* clean Si(001)-2×1 apart from a top layer of Ge, reaction AsH* → As* + H* (decomposition of an adsorbed fragment; the group's H moves to a surface Ge atom that is bonded to its site) bridging neighbouring atoms of two dimers in one row (Ge and Ge), 2.36 nm² cell: RPBE//r2SCAN+rVV10 (remark: r2SCAN+rVV10 missed its lab check on barriers) activation energy Ea 1.02 eV, backward energy barrier 0.66 eV